DFT results

[r²SCAN ΔSCF on HSE06 geometries] SiO2/4H-SiC(11-20) structure after nitridation, Si atom (bonded to 1 O at 1.61 Å, 2 N at 1.72 to 1.87 Å and 1 C at 1.86 Å; 2.0 Å from the defect's centre; 0.7 Å into the 4H-SiC from the interface) at interstitial H (charge +1; 1.9 Å into the 4H-SiC from the interface) in a stack (remark: atoms' shifts narrowly missed their lab check; one small model of the interface; the frozen core made Si's shifts 12% too large in test molecules): core-level Si 2p binding-energy shift (relative to the same atom without the defect) = 1.13 eV